First-principles data

- orthorhombic ZnSnN2 (space group Pna21), C on N's site: r2SCAN, against HSE06's band edges position of the defect's donor level below E_CBM 0.77 eV, acceptor level position above Ev 1.04 eV, distance of the deepest charge transition level from the closer band edge 0.56 eV
- c-indium oxide, F interstitial defect: r²SCAN effective volume of one added fluorine atom 5.9 Å3, ΔM_tot of the cell on adding one F atom 1 μB
- Hf3Lu4O12 (space group R-3): r²SCAN shear elastic modulus 95 GPa, Young's modulus E 240 GPa
- SnZn2Se4 (space group I-42m): r²SCAN ρ 5.19 g/cc, energy relative to competing phases 19 meV/atom, E_coh per atom 2.98 eV/atom
- (10-11)-oriented Mn3Hf2Ge surface (space group P6_3/mmc): r²SCAN surface energy σ 2.07 J/m²
- Zr3Mg (space group Pm-3m): r²SCAN shear elastic modulus 42 GPa, Young's modulus E 107 GPa
- Mn3Ni12Sb (space group P4/mmm): r²SCAN bulk modulus B0 185 GPa
- ReSc3O (space group C2/m): r²SCAN bulk modulus B0 132 GPa
- pilsenite (Bi4Te3) (space group R-3m): r2SCAN+rVV10 E_f -0.20 eV/atom
- (010)-oriented ordered CdTe0.25Se0.75 surface (space group Pmm2): r²SCAN r2SCAN molecular adsorption energy of H2 -0.06 eV
- CaCoOS (space group P63mc), (10-10) surface: r2SCAN+U ionization energy 5.07 eV
- Mg4CdSe5 (space group Cmc21): r2SCAN+rVV10 ρ 3.79 g/cc, energy relative to competing phases 13 meV/atom, E_coh per atom 3.51 eV/atom
- (100)-oriented NaCl-type PaAs surface: r²SCAN electron work function 3.18 eV
- AlRe2 (space group I4/mmm): r²SCAN ρ 15.57 g/cc, energy relative to competing phases -67 meV/atom, E_coh per atom 6.53 eV/atom, density of states at the Fermi level 0.46 per eV per atom
- HfSr2S4 (space group Pbam): HSE06 with spin-orbit coupling Eg,dir − Eg (HSE06+SOC) 0.00 eV, Eg(HSE06) − Eg(HSE06+SOC) 0.01 eV
- InNbTe2O8 (space group Pca2_1): r2SCAN+rVV10 bulk modulus B0 85 GPa
- Cd4Te2SeS (space group I-42m), interstitial Li: a hydrogen-like model (on r2SCAN+rVV10's band mass) (remark: a hydrogen-like estimate) position of the defect's donor level below E_CBM 0.01 eV, distance of the deepest charge transition level from the closer band edge 0.01 eV
- ordered Ge0.75Si0.25 (space group P-4m2), Ga replacing Si: a hydrogen-like model (on r2SCAN's band mass) (remark: a hydrogen-like estimate) distance of the deepest charge transition level from the closer band edge 0.01 eV, gallium acceptor depth relative to the valence band edge 0.01 eV
- InY3O6 (space group Ia-3): r2SCAN+rVV10 shear elastic modulus 60 GPa, Young's modulus E 159 GPa
- Re2C (space group Pbcn): r²SCAN average volume per atom 11.8 Å^3/atom
- YGaTeO6 (space group P-31c): r²SCAN average volume per atom 12.2 Å^3/atom
- LiGeTaO5 (space group C2/c): r²SCAN separation between the self-trapped electron level and the bottom of the conduction band 1.66 eV, self-trapping energy EST for electrons 0.70 eV
- Ni16Ti6Si7 G-phase: GGA-PBEsol average volume per atom 11.7 Å^3/atom
- (121)-oriented Ga4Ag4Hf3 surface (space group Immm): r²SCAN surface energy σ 1.31 J/m²
- Ir5Y2B4 (space group Fmmm): GGA-PBEsol shear elastic modulus 121 GPa, Young's modulus E 309 GPa
- (001)-oriented RuAsTe surface (space group P2_1/c): r²SCAN surface energy σ 1.12 J/m²
- (211)-oriented kesterite-type ZnCu2GeTe4 surface: r2SCAN+rVV10 surface energy σ 0.56 J/m²
- Sc5SbTe4 (space group R-3m): r²SCAN net spin moment 0.00 μB/atom
- Al3Pu2Si4 (space group Cmce): r²SCAN shear elastic modulus 59 GPa, Young's modulus E 145 GPa
- (211)-oriented Pd3Ge surface (space group I4/mcm): the study of adsorption in HSE06+D4 (starting from r2SCAN's structures) S adsorption energy (HSE06+D4) -1.656 eV
- CuNb2 (space group Fmmm): GGA-PBEsol average volume per atom 15.5 Å^3/atom
- Pd13Ga5 (space group C2/m), (11-2) surface: RPBE (remark: on (11−2), next to Ga and Pd) activation barrier Ea for O2(ads) dissociation calculated with the RPBE functional 0.145 eV, final-state energy EFS for O2 dissociation (adjacent fragments, RPBE) -1.82 eV, O2 dissociation TS energy (RPBE) -0.17 eV